DFT results

At the BLYP level, LiNbIrIn (space group F-43m) shows a mean atomic volume of 16.8 Å³/atom. According to PBEsol, Zn4Pt2InAl (space group P-6m2) has a mean atomic volume of 16.3 Å³/atom.